Crystal  Space group  System  Functional  Remark  Enthalpy relative to the C2/c structure [meV/atom]
AsS  P63/mmc  at 4.5 GPa  HSE06+D3(BJ)  doubtful: it includes the strain energy of another functional's geometry  383.9